{"formula": "Ru (0001), bare", "case": "inhibitor layer of (dimethylamino)trimethylsilane (bound by SiMe3(NMe2) → SiC5H14N* + ½ H2), slab cell with a surface area of 1.57 nm²", "xc": "optB88-vdW//r2SCAN+rVV10", "remark": "r2SCAN+rVV10 missed its lab check on layers' densities and losses", "maximum coverage before sites run out or added molecules gain over 1.1 eV less than the first [molecules per nm²]": 1.9}
{"formula": "NH on NH-precovered Rh(111) (precoverage 6.0 nm⁻²)", "case": "lateral cell area: 1.01 nm²", "xc": "rev-vdW-DF2", "remark": "this method missed its lab check on clean surfaces", "energy of formation from NH₃(g) and H₂(g) [eV]": 0.43, "change in adsorption energy relative to the clean surface (positive = weaker binding) [eV]": 0.68}
{"formula": "wurtzite AlN with Ca on 12.5% of the cation sites and Sn on 12.5% of the cation sites", "case": "stress-free, one quasi-random Al36Ca6Sn6N48 cell", "xc": "DFT-r2SCAN", "remark": "the same calculation in r2SCAN+rVV10 missed its lab check", "high-frequency relative permittivity ε_∞ perpendicular to c": 4.74, "high-frequency dielectric constant parallel to the c axis": 4.93}
{"formula": "4H-silicon carbide", "case": "C_Si–F_C center, 4H polytype, charge +3, Cs symmetry, atom: the defect's F, with 3 Si as neighbours", "xc": "DFT-r2SCAN", "on-site force constant along the stiffest axis (all other atoms fixed) [eV/Å²]": 6.60, "on-site force constant along the intermediate principal axis (all other atoms fixed) [eV/Å²]": 4.12, "on-site IFC (softest axis, other atoms fixed) [eV/Å²]": 3.73}
{"formula": "the gas-phase reaction InMe2(OMe) → InMe(OMe) + Me", "xc": "PBE0-D3(BJ)", "remark": "not checked against measurements", "BDE at 298 K [kJ/mol]": 250.3, "ΔS of reaction at T = 298 K and p = 1 bar [J/(mol K)]": 161}
{"formula": "Si(100) (2×1) reconstructed surface with every dimer atom capped by one H", "case": "reaction Si-H* + Ru(C6H6)(chd) → Si-Ru(chd)(C6H6·H)* (Ru(C6H6)(chd) = (benzene)(1,3-cyclohexadiene)ruthenium), slab cell with a surface area of 1.18 nm²", "xc": "ωB97M-V//r2SCAN+rVV10", "remark": "r2SCAN+rVV10 missed its lab check on barriers; a higher saddle may lie on the way; a lower path may exist; an unconfirmed saddle", "surface reaction barrier starting from the adsorbed state [eV]": 1.11, "apparent activation energy relative to the separated reactants [eV]": 0.40}
{"formula": "gas-phase dissociation SH(NEtMe) → S(NEtMe) + H", "xc": "CCSD(T)//ωB97X-D3(BJ)", "remark": "not checked against measurements", "bond dissociation energy at 0 K [eV]": 2.94}
{"formula": "the second intermediate in the aqueous cleavage of the Si-O bond of SiF3-OSi(OH)3 (a cluster model of SiO2) by H3PO4", "case": "3 further explicit waters, etchant at 1 mol/L, associative path; at this point: adduct", "xc": "ωB97M-V/SMD//B3LYP-D4", "Wiberg bond index of the Si–O bond to the leaving group": 0.57, "IAO charge on the central Si atom [e]": 1.96, "IAO atomic charge on the departing O atom [e]": -1.03}
{"formula": "single Cu atom adsorbed on a pseudomorphic Ni single layer on Cu(111)", "xc": "DFT-PBEsol", "remark": "not checked against measurements; the added element's arrangement is assumed", "lowest-barrier direction's hop activation energy [eV]": 0.064}
{"formula": "CH₃N(C)CH₃/W(110) adsorption system", "xc": "rev-vdW-DF2", "shortest interfacial C–W bond, adsorbate C to surface W [angstrom]": 2.07, "shortest interfacial N–W bond, adsorbate N to surface W [angstrom]": 2.32, "longest C-N bond length in the adsorbate [angstrom]": 1.48}
{"formula": "GaAs", "sg": "F-43m", "case": "under a constant hydrostatic tension of 2 GPa, in tension along [111], other stresses relaxed, stress and strain counted from the hydrostatic state", "xc": "DFT-r2SCAN", "σ_true at 13.8% tensile strain [GPa]": 10.8, "σ_true at 15% tensile strain [GPa]": 10.7, "σ_true at 17.5% tensile strain [GPa]": 9.63}
{"formula": "the gas-phase dissociative electron attachment e⁻ + IrCp → Ir⁻ + Cp", "xc": "PBE0-D3(BJ)//ωB97X-D3(BJ)", "remark": "not checked against measurements", "thermodynamic threshold (T = 0 K) [eV]": 1.50}